{"formula": "TaAgZn₂", "sg": "P4mm", "case": "same cell size and shape as TaCuZn₂", "xc": "r2SCAN+SOC", "density of states within about 0.2 eV of the Fermi level [states/eV per atom]": 0.283, "mean Fermi velocity [10⁵ m/s]": 7.652}
{"formula": "Al8Ga", "sg": "I4/mmm", "xc": "OFR2", "density of states within about 0.2 eV of the Fermi level [states/eV per atom]": 0.406}
{"formula": "NiIn₂", "sg": "P4/mmm", "xc": "WC", "density of states within about 0.2 eV of the Fermi level [states/eV per atom]": 0.530, "mean Fermi velocity [10⁵ m/s]": 7.202}
{"formula": "ScAuAg₂", "sg": "P4mm", "xc": "r2SCAN+SOC", "density of states within about 0.2 eV of the Fermi level [states/eV per atom]": 0.402, "mean Fermi velocity [10⁵ m/s]": 5.912}
{"formula": "PbCrF₆", "sg": "R-3m", "xc": "PBEsol+SOC", "density of states within about 0.2 eV of the Fermi level [states/eV per atom]": 0.771, "largest spin moment on one atom [μB]": 1.921, "largest orbital moment on one atom, in size [μB]": 0.111}
{"formula": "Hf2PdH2", "sg": "I4/mmm", "xc": "r2SCAN meta-GGA", "density of states within about 0.2 eV of the Fermi level [states/eV per atom]": 0.646, "Drude plasma energy (mean over directions) [eV]": 5.114, "Drude plasma energy (in the basal plane) [eV]": 5.226, "Drude plasma energy (along c) [eV]": 4.881, "resistivity times mean free path, ρλ (mean over directions) [10⁻¹⁶ Ω m²]": 8.412, "resistivity times mean free path, ρλ (in the basal plane) [10⁻¹⁶ Ω m²]": 8.105}
{"formula": "ZrVAs2", "sg": "P63mc", "case": "on the lattice of ZrTiAs2", "xc": "HSE06 hybrid DFT", "density of states within about 0.2 eV of the Fermi level [states/eV per atom]": 0.241, "spin polarisation near the Fermi level [%]": -9.77, "largest spin moment on one atom [μB]": 2.370}
{"formula": "Ti2Zr4N3", "sg": "Cm", "xc": "HSE06 hybrid DFT", "density of states within about 0.2 eV of the Fermi level [states/eV per atom]": 0.337}
{"formula": "MgAuCuSn", "sg": "F-43m", "xc": "DFT (PBEsol)", "density of states within about 0.2 eV of the Fermi level [states/eV per atom]": 0.296, "mean Fermi velocity [10⁵ m/s]": 9.346, "Drude plasma energy (mean over directions) [eV]": 6.160, "resistivity times mean free path, ρλ (mean over directions) [10⁻¹⁶ Ω m²]": 12.82}
{"formula": "HfZr₃C", "sg": "Pm-3m", "case": "same cell size and shape as HfZr₃O", "xc": "r2SCAN meta-GGA", "density of states within about 0.2 eV of the Fermi level [states/eV per atom]": 1.036, "Drude plasma energy (mean over directions) [eV]": 4.097, "resistivity times mean free path, ρλ (mean over directions) [10⁻¹⁶ Ω m²]": 10.88}
{"formula": "SnGeSi", "sg": "P-3m1", "case": "applied [11-20]–[1-100] shear of +1.8%", "xc": "r2SCAN meta-GGA", "density of states within about 0.2 eV of the Fermi level [states/eV per atom]": 0.023, "energy relative to the unstrained cell [meV/atom]": 1.163, "shear stress [GPa]": 0.805}
{"formula": "GeSi₈C", "sg": "R3m", "case": "under 8 GPa pressure", "xc": "revTPSS", "density of states within about 0.2 eV of the Fermi level [states/eV per atom]": 0.085}
{"formula": "TaVW₂", "sg": "Imm2", "case": "same cell size and shape as TaNbW₂", "xc": "rev-vdW-DF2", "density of states within about 0.2 eV of the Fermi level [states/eV per atom]": 0.873, "mean Fermi velocity [10⁵ m/s]": 4.409}
{"formula": "3R-NbS₂", "sg": "R3m", "case": "applied [11-20]–[0001] shear of +4.5%", "xc": "GFN1-xTB (tight binding)", "remark": "doubtful: it relaxed to a cell whose proportions differ from the given one's by over 8%", "density of states within about 0.2 eV of the Fermi level [states/eV per atom]": 1.408, "mean Fermi velocity [10⁵ m/s]": 1.203, "energy relative to the unstrained cell [meV/atom]": -1.529, "shear stress [GPa]": -0.548}
{"formula": "ZrCoZn", "sg": "Cmcm", "xc": "DFT (PBEsol)", "density of states within about 0.2 eV of the Fermi level [states/eV per atom]": 0.588}
{"formula": "NiCuSn₄", "sg": "P4/mmm", "case": "applied [110]–[001] shear of +3.6%", "xc": "DFT (PBEsol)", "density of states within about 0.2 eV of the Fermi level [states/eV per atom]": 0.373, "shear stress [GPa]": 0.846}